Relaxed structures from a DFT study of interstitial H near the interface of SiO2 on GaN(1-100)

They can include metastable forms and reference structures, such as a clean host or a free molecule. Learned potentials proposed many of the starting structures, and made any amorphous part.

A periodic cell (Ga80H5N80O70Si35, net moment 1 μB), relaxed in r2SCAN:
270
Lattice="12.7344 0 0 0 10.3688 0 -0.7418 0.9081 25.2844" pbc="T T T"
N 10.909 4.714 0.401
Ga 10.913 2.736 0.6
N 4.591 4.832 0.62
Ga 1.398 8.048 0.614
N 1.468 10.039 0.589
Ga 1.412 2.798 0.692
N 7.726 4.602 0.672
N 1.407 4.749 0.665
Ga 10.936 7.944 0.677
Ga 7.743 8.005 0.696
N 10.851 9.899 0.654
Ga 4.603 2.874 0.808
Ga 4.561 8.049 0.797
N 4.63 10.008 0.816
N 7.704 9.975 0.897
Ga 7.739 2.692 0.957
Ga 12.528 0.241 1.51
Ga 12.498 5.424 1.484
N 12.517 2.19 1.568
Ga 9.346 5.36 1.553
Ga 2.979 5.474 1.597
N 9.344 7.308 1.625
N 12.557 7.378 1.585
Ga 9.346 0.21 1.74
Ga 2.994 0.276 1.696
N 2.99 2.227 1.678
N 9.414 2.154 1.724
Ga 6.182 5.416 1.658
N 2.93 7.418 1.658
N 6.166 7.359 1.679
Ga 6.153 0.255 1.843
N 6.119 2.196 1.834
N 12.51 4.778 3.347
Ga 12.515 2.817 3.421
N 2.978 4.801 3.428
N 9.352 4.765 3.413
Ga 12.537 8.001 3.433
N 12.532 9.964 3.372
Ga 2.972 2.845 3.507
Ga 9.377 2.814 3.53
N 6.16 4.788 3.489
Ga 2.948 8.014 3.501
Ga 6.162 7.986 3.527
Ga 9.352 7.961 3.474
N 9.354 9.918 3.529
N 2.97 9.971 3.494
Ga 6.153 2.84 3.615
N 6.152 9.935 3.609
Ga 1.359 5.418 4.344
Ga 1.358 0.239 4.376
Ga 10.968 0.213 4.388
N 1.362 2.194 4.376
N 7.78 2.174 4.448
N 10.968 2.169 4.411
Ga 4.552 5.43 4.404
Ga 7.773 5.409 4.396
Ga 10.951 5.409 4.351
N 1.363 7.369 4.409
N 4.544 7.374 4.42
N 7.766 7.353 4.42
N 10.961 7.358 4.386
Ga 4.543 0.234 4.463
Ga 7.772 0.215 4.463
N 4.54 2.188 4.457
Ga 1.364 2.821 6.22
Ga 10.944 2.815 6.242
N 1.366 4.776 6.192
N 4.56 4.78 6.239
N 7.764 4.769 6.234
N 10.939 4.771 6.2
Ga 10.957 7.994 6.236
N 10.952 9.947 6.226
N 1.369 9.958 6.213
Ga 4.553 2.827 6.277
Ga 7.769 2.816 6.276
Ga 1.373 8.003 6.252
Ga 4.547 8.002 6.269
Ga 7.759 7.994 6.263
N 7.76 9.945 6.281
N 4.546 9.952 6.276
N 2.949 2.178 7.149
Ga 2.951 5.416 7.141
N 6.163 2.178 7.166
N 9.36 2.175 7.186
N 12.522 2.175 7.161
Ga 6.165 5.411 7.154
Ga 9.359 5.405 7.156
Ga 12.52 5.41 7.15
N -0.198 7.362 7.203
N 2.954 7.368 7.203
N 6.149 7.361 7.169
N 9.367 7.356 7.159
Ga -0.205 10.589 7.161
Ga 2.947 10.592 7.165
Ga 6.15 10.591 7.167
Ga 9.365 10.589 7.162
Ga -0.226 2.818 8.986
Ga 2.954 2.819 8.969
Ga 6.163 2.823 8.993
Ga 9.344 2.816 9.023
N -0.223 4.773 8.998
N 2.951 4.775 8.978
N 6.168 4.775 8.998
N 9.353 4.766 9.003
Ga 6.141 7.998 9.007
Ga 9.37 7.998 8.988
N -0.207 9.946 8.997
N 6.143 9.948 8.992
N 2.952 9.951 8.997
N 9.352 9.953 8.996
Ga -0.181 7.997 9.056
Ga 2.953 8.005 9.059
N 1.365 2.157 9.874
N 4.56 2.165 9.867
Ga 1.367 5.435 9.914
Ga 4.554 5.423 9.876
Ga 7.766 5.39 9.933
N 7.764 7.341 9.867
Ga 1.375 10.562 9.939
Ga 4.546 10.575 9.908
Ga 7.737 10.606 9.876
Ga 10.944 10.591 9.912
N 7.74 2.192 9.955
N 10.933 2.182 9.953
Ga 10.929 5.394 9.954
N 10.951 7.347 9.956
N 4.549 7.372 9.986
N 1.399 7.379 10.086
Ga 1.369 2.849 11.646
Ga 7.77 8.017 11.646
Ga 4.54 2.83 11.655
N 1.353 4.811 11.733
N 4.556 4.787 11.687
N 4.527 9.942 11.736
N 10.943 9.936 11.735
N 7.72 9.962 11.684
Ga 7.712 2.82 11.804
Ga 10.935 2.831 11.783
N 7.783 4.762 11.805
N 10.902 4.779 11.82
Ga 4.57 8.006 11.843
Ga 10.953 7.988 11.768
N 1.38 9.916 11.771
Ga 1.409 7.992 12.007
N 2.945 2.208 12.537
N -0.175 2.125 12.645
Ga 6.142 5.366 12.649
N 6.249 7.323 12.628
Ga 9.321 10.568 12.597
N 6.083 2.124 12.714
N 9.329 2.133 12.653
Ga 2.978 5.397 12.66
N 9.319 7.408 12.666
Ga -0.207 10.522 12.698
Ga 6.129 10.527 12.662
Ga 2.956 10.594 12.723
Ga -0.218 5.352 12.759
Ga 9.336 5.427 12.807
N -0.25 7.307 12.917
N 3.107 7.355 13.128
H 9.35 2.415 13.635
Si 2.895 2.844 14.174
O 2.887 4.431 14.169
O 5.991 4.4 14.194
O 6.1 9.535 14.207
O 9.175 9.769 14.211
H 2.881 10.275 14.205
Si 0.034 2.749 14.261
Si 5.753 2.826 14.297
O -0.204 4.33 14.282
Si 6.377 7.96 14.266
Si 9.221 8.17 14.264
O -0.244 9.605 14.294
Si 12.144 8.058 14.508
O 9.43 5.008 14.607
O 1.504 2.293 14.815
O 4.283 2.341 14.838
Si 3.637 7.47 14.88
O 7.833 7.597 14.914
O 5.218 7.084 14.984
O 10.603 7.734 14.966
O 11.639 1.945 15.12
O 6.718 2.159 15.394
O 0.172 7.351 15.747
O 3.665 8.902 15.706
O 2.854 6.431 15.842
Si 9.331 4.75 16.177
Si 11.366 2.367 16.639
O 7.876 4.179 16.593
O 10.36 3.593 16.686
Si 7.175 2.767 16.797
O 8.135 1.569 17.293
O 0.038 2.733 17.327
O 9.576 5.931 17.256
Si 3.906 9.131 17.299
Si 0.122 7.555 17.356
O 10.738 1.143 17.526
Si 2.795 6.384 17.461
O 0.452 9.124 17.575
O 2.829 10.278 17.721
O 1.251 6.541 17.933
O 6.093 2.998 17.966
O 3.642 7.671 17.982
O 5.311 9.599 18
O 3.411 5.038 18.119
Si 9.303 1.091 18.21
O 11.495 7.31 18.177
Si 1.467 9.922 18.522
Si 10.126 6.588 18.614
Si 0.477 2.433 18.844
O 9.007 10.106 18.924
O 0.764 0.877 19.102
O 8.959 7.574 19.148
O 1.75 3.295 19.162
O 9.369 2.335 19.431
Si 3.093 4.096 19.4
Si 5.776 2.622 19.499
Si 5.631 9.9 19.583
O 6.111 1.072 19.743
O 4.25 3.017 19.725
O 1.881 8.921 19.702
H 8.527 2.699 19.79
O 11.991 2.923 19.798
O 10.461 5.637 19.916
Si 8.533 8.915 19.91
O 6.919 9.016 20.088
O 4.29 9.757 20.493
Si 10.698 2.44 20.57
O 6.778 3.392 20.564
O 2.881 4.953 20.737
Si 2.983 8.843 20.874
O 10.822 0.916 20.966
O 3.636 7.4 21.048
O 8.208 5.44 21.143
O 5.425 5.556 21.142
Si 9.806 5.19 21.337
O 9.412 9.093 21.27
O 10.092 3.574 21.506
Si 6.78 4.753 21.502
Si 3.878 5.912 21.545
O 12.069 9.014 21.766
Si 10.71 9.899 21.843
O 2.076 9.189 22.148
O 10.415 5.842 22.699
Si 0.596 9.321 22.796
O 6.788 4.624 23.111
O 3.468 5.764 23.106
O 0.326 10.911 23.091
O 10.553 10.456 23.328
O 2.636 0.907 23.835
O 8.22 11.049 23.813
O 8.291 6.573 23.898
O 5.437 11.081 23.871
O 5.644 6.739 24.033
Si 9.894 6.492 24.12
O 0.553 8.452 24.144
Si 6.929 5.808 24.226
Si 9.742 1.047 24.315
Si 1.104 1.307 24.265
O 10.089 2.613 24.352
O 0.788 2.869 24.356
Si 4.058 6.6 24.361
O 10.416 7.97 24.362
Si 4.04 1.306 24.502
O 4.091 2.903 24.536
O 3.529 8.094 24.495
H 7.024 8.694 24.471
Si 6.866 1.168 24.55
O 6.961 2.742 24.667
H 0.695 5.994 24.982

A periodic cell (Ga80H5N80O70Si35, charge -1), relaxed in r2SCAN:
270
Lattice="12.7344 0 0 0 10.3688 0 -0.7418 0.9081 25.2844" pbc="T T T"
N 10.901 4.687 0.394
N 10.876 9.913 0.525
Ga 10.922 2.716 0.562
N 4.579 4.852 0.611
Ga 1.405 8.031 0.633
Ga 10.951 7.982 0.611
N 1.482 10.013 0.602
Ga 1.409 2.783 0.653
N 7.718 4.607 0.673
N 1.405 4.742 0.653
Ga 7.755 8.028 0.667
Ga 4.602 2.89 0.786
Ga 4.567 8.075 0.818
N 4.631 10.026 0.818
Ga 7.749 2.7 0.925
N 7.713 9.998 0.864
Ga 12.505 0.23 1.435
Ga 12.479 5.427 1.439
Ga 9.353 5.368 1.506
Ga 9.398 0.204 1.633
N 12.527 2.183 1.561
Ga 6.185 5.431 1.629
Ga 2.974 5.477 1.583
N 9.357 7.32 1.6
N 12.552 7.376 1.594
Ga 2.992 0.286 1.681
N 2.989 2.238 1.67
N 9.42 2.152 1.702
N 2.942 7.417 1.687
N 6.181 7.376 1.681
Ga 6.17 0.273 1.811
N 6.123 2.212 1.818
N 12.517 4.786 3.335
Ga 12.524 2.822 3.392
N 2.981 4.81 3.43
N 9.361 4.777 3.395
Ga 9.367 7.977 3.433
Ga 12.539 8.011 3.414
N 12.537 9.974 3.35
Ga 9.389 2.821 3.491
Ga 2.975 2.855 3.49
N 6.165 4.806 3.481
Ga 2.954 8.027 3.504
Ga 6.177 8.003 3.512
N 9.371 9.936 3.475
N 2.979 9.986 3.495
Ga 6.163 2.856 3.591
N 6.164 9.954 3.592
Ga 10.973 0.224 4.35
Ga 1.358 5.43 4.327
Ga 10.957 5.42 4.325
Ga 7.796 0.23 4.418
Ga 1.357 0.251 4.352
Ga 4.556 0.251 4.443
N 1.367 2.207 4.377
N 7.792 2.191 4.435
N 10.975 2.183 4.401
Ga 4.559 5.446 4.388
Ga 7.787 5.425 4.369
N 1.365 7.382 4.414
N 4.557 7.392 4.423
N 7.782 7.371 4.41
N 10.965 7.37 4.382
N 4.549 2.207 4.451
Ga 1.373 2.837 6.213
Ga 10.957 2.831 6.224
N 1.374 4.794 6.189
N 4.567 4.799 6.232
N 7.778 4.789 6.219
N 10.952 4.788 6.19
Ga 1.38 8.021 6.245
Ga 7.775 8.014 6.243
Ga 10.967 8.011 6.22
N 1.378 9.977 6.205
N 10.964 9.967 6.207
Ga 4.562 2.845 6.266
Ga 7.785 2.834 6.257
Ga 4.558 8.022 6.26
N 4.558 9.973 6.266
N 7.777 9.967 6.256
Ga -0.206 5.428 7.144
Ga 2.959 5.435 7.134
Ga 6.178 5.431 7.133
Ga 9.374 5.423 7.141
Ga -0.196 10.607 7.149
Ga 6.167 10.611 7.145
Ga 9.379 10.608 7.144
N -0.202 2.195 7.164
N 2.96 2.2 7.154
N 6.177 2.2 7.156
N 9.375 2.197 7.182
N -0.19 7.381 7.204
N 2.964 7.388 7.201
N 6.163 7.383 7.159
N 9.379 7.376 7.152
Ga 2.957 10.613 7.154
Ga -0.208 2.837 8.994
Ga 2.968 2.839 8.979
Ga 6.181 2.843 8.983
Ga 9.367 2.837 9.022
N -0.208 4.794 8.996
N 2.96 4.797 8.974
N 6.18 4.797 8.974
N 9.373 4.788 8.99
Ga 6.153 8.021 8.996
Ga 9.384 8.019 8.98
N -0.192 9.968 8.989
N 2.964 9.974 8.989
N 6.157 9.972 8.974
N 9.37 9.977 8.982
Ga -0.169 8.017 9.056
Ga 2.963 8.027 9.057
N 1.38 2.181 9.894
N 4.582 2.189 9.869
N 7.759 2.214 9.943
Ga 4.572 5.444 9.866
Ga 7.779 5.411 9.912
Ga 1.379 5.452 9.924
N 7.774 7.365 9.85
Ga 1.39 10.582 9.943
Ga 4.562 10.597 9.903
Ga 7.752 10.628 9.864
Ga 10.96 10.614 9.911
N 10.954 2.206 9.97
Ga 10.944 5.411 9.96
N 4.56 7.396 9.979
N 10.963 7.367 9.952
N 1.41 7.399 10.087
Ga 7.776 8.042 11.635
Ga 4.58 2.849 11.671
Ga 1.39 2.862 11.686
N 1.368 4.826 11.742
N 4.579 4.807 11.668
N 4.54 9.965 11.725
N 7.732 9.986 11.665
N 10.963 9.96 11.726
Ga 7.74 2.839 11.803
Ga 10.97 2.848 11.823
N 7.792 4.781 11.761
N 10.919 4.796 11.823
Ga 4.578 8.029 11.849
Ga 10.966 8.009 11.773
N 1.397 9.938 11.77
Ga 1.419 8.014 12.027
N 2.985 2.234 12.548
Ga 3.004 5.421 12.649
Ga 6.165 5.386 12.639
N 6.256 7.342 12.608
N 9.321 7.435 12.637
Ga 9.335 10.587 12.591
N -0.144 2.146 12.709
N 6.13 2.143 12.722
N 9.353 2.152 12.662
Ga -0.191 10.552 12.71
Ga 2.977 10.619 12.734
Ga 6.147 10.551 12.662
Ga -0.205 5.359 12.787
Ga 9.328 5.455 12.784
N -0.239 7.318 12.91
N 3.1 7.37 13.116
H 9.348 2.419 13.651
Si 2.983 2.887 14.189
O 6.045 4.42 14.168
O 2.988 4.473 14.161
O 6.078 9.543 14.184
O 9.17 9.779 14.185
H 2.901 10.278 14.209
Si 5.846 2.846 14.338
O -0.192 4.335 14.302
Si 6.364 7.971 14.26
Si 9.214 8.182 14.254
O -0.234 9.612 14.271
Si 0.101 2.759 14.36
Si 12.146 8.073 14.514
O 9.245 5.118 14.559
O 4.362 2.359 14.834
O 1.608 2.364 14.852
O 5.206 7.069 14.944
Si 3.623 7.463 14.919
O 7.821 7.626 14.896
O 10.601 7.741 14.93
O 11.889 1.873 15.302
O 6.81 2.209 15.437
O 3.681 8.901 15.702
O 0.168 7.387 15.75
O 2.836 6.437 15.885
Si 9.232 4.701 16.112
O 10.087 3.343 16.225
Si 11.226 2.337 16.704
O 7.772 4.27 16.662
Si 7.199 2.785 16.912
O 9.785 5.759 17.189
Si 3.876 9.168 17.312
O 8.134 1.617 17.438
Si 0.068 7.647 17.367
O 10.643 1.059 17.483
Si 2.721 6.42 17.524
O 0.435 9.21 17.52
O 2.812 10.337 17.65
O -0.455 3.092 17.655
O 6.025 2.989 17.99
O 1.177 6.623 17.96
O 3.564 7.723 17.999
O 5.279 9.604 18.015
O 11.408 7.437 18.127
O 3.304 5.083 18.213
Si 9.3 1.096 18.401
Si 1.414 10.095 18.441
Si 10.099 6.575 18.546
O 8.943 9.977 18.816
O 0.749 1.098 18.856
O 8.804 7.468 18.93
Si 0.199 2.6 19.068
O 1.463 3.556 19.269
O 3.988 2.767 19.432
Si 2.967 4.017 19.41
Si 5.595 2.588 19.494
O 9.396 2.127 19.621
Si 5.61 9.86 19.615
O 1.773 9.18 19.707
O 5.974 1.056 19.825
Si 8.505 8.8 19.8
O 10.443 5.743 19.897
O 6.898 8.972 20.08
O 11.942 2.736 20.297
O 4.286 9.559 20.529
O 6.297 3.522 20.637
O 10.996 10.894 20.75
O 3.213 7.23 20.79
Si 2.868 8.797 20.812
Si 10.476 2.167 20.884
O 3.122 4.671 20.869
O 8.116 5.469 21.064
O 9.438 8.805 21.148
O 5.44 5.92 21.216
Si 9.733 5.19 21.259
O 10.01 3.663 21.48
Si 6.667 4.872 21.461
Si 3.838 5.946 21.497
Si 10.735 9.654 21.723
O 12.092 8.736 21.847
H 9.837 1.714 22.249
O 2.071 9.077 22.18
O 10.327 5.895 22.641
Si 0.586 9.167 22.831
O 6.721 4.707 23.091
O 3.44 5.897 23.08
O 10.49 10.191 23.249
O 0.29 10.76 23.152
O 2.63 0.877 23.822
O 8.193 11.054 23.752
O 5.426 11.094 23.866
Si 9.78 1.07 23.988
O 8.274 6.633 23.966
Si 9.886 6.477 24.076
O 5.635 6.814 24.114
Si 1.088 1.236 24.245
Si 6.909 5.85 24.214
O 0.613 8.333 24.215
O 10.157 2.611 24.334
O 0.773 2.801 24.349
Si 4.043 6.662 24.353
O 10.502 7.893 24.407
H 7.029 8.733 24.445
Si 6.873 1.19 24.502
Si 4.026 1.307 24.481
O 4.057 2.905 24.527
O 3.518 8.151 24.526
O 6.952 2.766 24.635
H 0.698 6.011 24.979

A periodic cell (Ga80H5N80O70Si35, charge +1), relaxed in r2SCAN:
270
Lattice="12.7344 0 0 0 10.3688 0 -0.7418 0.9081 25.2844" pbc="T T T"
N 10.905 4.715 0.411
Ga 10.909 2.737 0.6
N 4.584 4.832 0.622
Ga 1.394 8.049 0.609
N 1.461 10.04 0.595
Ga 1.407 2.799 0.692
N 7.721 4.603 0.677
N 1.401 4.751 0.669
Ga 10.932 7.947 0.674
Ga 7.739 8.007 0.694
N 10.848 9.9 0.657
Ga 4.597 2.875 0.805
Ga 4.556 8.05 0.794
N 4.624 10.007 0.821
N 7.7 9.976 0.9
Ga 7.733 2.693 0.954
Ga 12.523 0.243 1.507
Ga 9.34 5.362 1.548
Ga 12.492 5.427 1.48
N 12.512 2.192 1.573
Ga 2.975 5.477 1.593
N 9.341 7.31 1.628
N 12.553 7.38 1.588
Ga 9.342 0.212 1.736
Ga 2.989 0.278 1.693
N 2.985 2.228 1.681
N 9.409 2.156 1.726
Ga 6.176 5.417 1.652
N 2.925 7.419 1.661
N 6.162 7.36 1.681
Ga 6.148 0.257 1.84
N 6.114 2.197 1.835
N 12.505 4.783 3.349
Ga 12.511 2.821 3.419
N 2.973 4.805 3.429
N 9.348 4.77 3.415
Ga 12.533 8.005 3.43
N 12.527 9.969 3.375
Ga 2.968 2.849 3.504
Ga 9.372 2.818 3.526
N 6.155 4.793 3.489
Ga 2.943 8.019 3.498
Ga 6.158 7.99 3.523
Ga 9.348 7.966 3.472
N 9.349 9.923 3.53
N 2.965 9.975 3.496
Ga 6.148 2.844 3.611
N 6.148 9.939 3.61
Ga 1.354 5.423 4.34
Ga 10.946 5.415 4.348
Ga 1.353 0.244 4.373
Ga 10.963 0.218 4.385
N 1.357 2.2 4.377
N 7.775 2.179 4.447
N 10.962 2.175 4.411
Ga 4.548 5.435 4.4
Ga 7.768 5.415 4.392
N 1.358 7.374 4.41
N 4.539 7.379 4.421
N 7.761 7.358 4.42
N 10.957 7.364 4.387
Ga 4.538 0.239 4.459
Ga 7.767 0.22 4.458
N 4.535 2.194 4.457
Ga 1.359 2.827 6.218
Ga 10.939 2.821 6.239
N 1.36 4.783 6.19
N 4.555 4.786 6.237
N 7.759 4.775 6.231
N 10.934 4.777 6.198
Ga 1.369 8.009 6.249
Ga 10.953 8 6.234
N 1.364 9.965 6.212
N 10.948 9.954 6.224
Ga 4.548 2.833 6.274
Ga 7.764 2.822 6.272
Ga 4.542 8.008 6.265
Ga 7.755 8.001 6.259
N 4.541 9.958 6.274
N 7.755 9.951 6.278
N 2.944 2.185 7.146
Ga 2.947 5.423 7.137
Ga 6.161 5.417 7.149
Ga 12.515 5.417 7.147
N 6.158 2.185 7.162
N 9.355 2.182 7.183
N 12.517 2.182 7.158
Ga 9.354 5.411 7.152
N -0.201 7.368 7.202
N 2.949 7.374 7.2
N 6.144 7.367 7.166
N 9.363 7.362 7.155
Ga -0.209 10.595 7.158
Ga 2.943 10.6 7.162
Ga 6.146 10.597 7.162
Ga 9.36 10.595 7.158
Ga -0.23 2.824 8.983
Ga 2.949 2.825 8.967
Ga 6.159 2.829 8.989
Ga 9.339 2.822 9.02
N -0.227 4.78 8.992
N 2.946 4.782 8.972
N 6.164 4.781 8.991
N 9.349 4.772 8.997
Ga 6.137 8.005 9.003
Ga 9.366 8.005 8.984
N -0.211 9.953 8.992
N 2.947 9.958 8.991
N 6.139 9.954 8.985
N 9.349 9.96 8.991
Ga -0.186 8.004 9.055
Ga 2.949 8.012 9.055
N 1.36 2.165 9.869
N 4.556 2.172 9.861
N 7.735 2.198 9.948
N 10.928 2.188 9.947
Ga 1.363 5.44 9.91
Ga 4.55 5.428 9.871
Ga 7.763 5.395 9.93
N 7.759 7.347 9.859
N 10.947 7.353 9.95
Ga 1.371 10.569 9.936
Ga 4.542 10.581 9.904
Ga 7.733 10.611 9.872
Ga 10.94 10.597 9.909
Ga 10.924 5.4 9.95
N 4.544 7.377 9.978
N 1.394 7.385 10.08
Ga 1.365 2.853 11.645
Ga 7.766 8.022 11.641
Ga 4.535 2.834 11.653
N 1.35 4.817 11.725
N 4.551 4.791 11.678
N 4.521 9.946 11.727
N 10.939 9.941 11.728
N 7.716 9.966 11.675
Ga 7.708 2.823 11.801
Ga 10.931 2.835 11.781
N 7.779 4.766 11.796
N 10.898 4.783 11.81
Ga 4.567 8.012 11.837
Ga 10.949 7.993 11.766
N 1.376 9.92 11.763
Ga 1.403 7.999 12.007
N 2.94 2.211 12.528
N -0.179 2.13 12.636
N 9.325 2.136 12.645
Ga 6.138 5.37 12.645
N 6.243 7.325 12.612
Ga 9.316 10.571 12.594
N 6.079 2.127 12.703
Ga 2.975 5.397 12.657
N 9.314 7.41 12.654
Ga -0.212 10.528 12.694
Ga 6.125 10.531 12.656
Ga 2.952 10.598 12.72
Ga -0.222 5.356 12.755
Ga 9.332 5.43 12.804
N -0.253 7.312 12.906
N 3.094 7.358 13.104
H 9.345 2.416 13.628
Si 2.891 2.845 14.169
O 2.884 4.432 14.162
O 5.987 4.4 14.182
O 6.092 9.535 14.194
O 9.165 9.769 14.202
H 2.875 10.27 14.198
Si 0.028 2.751 14.258
Si 5.751 2.826 14.293
O -0.205 4.333 14.27
Si 6.368 7.96 14.255
Si 9.213 8.171 14.256
O -0.248 9.608 14.282
Si 12.14 8.061 14.505
O 9.434 5.013 14.596
O 1.5 2.292 14.802
O 4.28 2.339 14.826
Si 3.625 7.475 14.871
O 7.824 7.594 14.898
O 5.204 7.079 14.955
O 10.597 7.735 14.951
O 11.632 1.947 15.109
O 6.714 2.157 15.386
O 0.166 7.355 15.74
O 3.664 8.905 15.691
O 2.84 6.435 15.825
Si 9.331 4.75 16.17
Si 11.363 2.365 16.633
O 7.873 4.177 16.569
O 10.361 3.595 16.673
Si 7.176 2.765 16.791
O 9.57 5.93 17.25
O 8.136 1.567 17.28
O 0.038 2.727 17.314
Si 3.9 9.133 17.291
Si 2.786 6.383 17.448
Si 0.114 7.556 17.353
O 10.734 1.142 17.518
O 0.444 9.124 17.57
O 2.82 10.277 17.707
O 1.244 6.539 17.922
O 6.1 3.005 17.963
O 3.636 7.669 17.964
O 5.304 9.6 17.992
O 3.405 5.037 18.102
Si 9.299 1.088 18.204
O 11.486 7.309 18.169
Si 1.462 9.922 18.515
Si 10.119 6.587 18.61
Si 0.474 2.433 18.834
O 9.004 10.103 18.918
O 0.762 0.878 19.097
O 8.952 7.572 19.145
O 1.743 3.301 19.154
O 9.365 2.332 19.425
Si 3.088 4.099 19.388
Si 5.773 2.625 19.494
Si 5.626 9.902 19.575
O 6.108 1.074 19.734
O 4.246 3.021 19.711
O 1.878 8.921 19.695
H 8.521 2.691 19.788
O 11.983 2.923 19.783
O 10.456 5.638 19.914
Si 8.526 8.914 19.905
O 6.913 9.018 20.082
O 4.284 9.761 20.487
Si 10.695 2.44 20.561
O 6.77 3.393 20.566
O 2.881 4.958 20.726
Si 2.978 8.848 20.869
O 10.82 0.918 20.968
O 8.206 5.439 21.15
O 5.424 5.564 21.144
O 3.63 7.406 21.054
Si 9.804 5.187 21.335
O 9.405 9.094 21.267
O 10.092 3.572 21.503
Si 6.775 4.754 21.501
Si 3.876 5.916 21.538
O 12.062 9.012 21.768
Si 10.703 9.899 21.838
O 2.07 9.196 22.144
O 10.41 5.836 22.704
Si 0.591 9.322 22.791
O 6.78 4.63 23.115
O 3.469 5.761 23.104
O 0.315 10.911 23.097
O 10.545 10.451 23.329
O 2.628 0.904 23.844
O 8.216 11.049 23.819
O 8.288 6.578 23.914
O 5.431 11.077 23.878
O 5.639 6.748 24.05
Si 9.891 6.492 24.119
O 0.552 8.453 24.145
Si 6.924 5.811 24.226
Si 9.74 1.047 24.311
Si 1.096 1.306 24.265
O 10.088 2.613 24.358
O 0.782 2.869 24.362
Si 4.051 6.6 24.356
O 10.421 7.965 24.369
Si 6.861 1.169 24.55
Si 4.034 1.305 24.502
O 4.086 2.901 24.539
O 3.515 8.091 24.499
H 7.027 8.696 24.471
O 6.954 2.742 24.668
H 0.69 5.993 24.986
